Simulation summary

ullmannite-type IrSSb (110) (S-terminated, with Ir beneath, from the bulk band edges) was studied in HSE, where its electron affinity χ equals 3.41 eV. GaNi₂O₆Sb (112̄0) (space group R3) (O-terminated, with O and O beneath, from the bulk band edges) was studied in HSE, where its electron affinity χ equals 5.39 eV.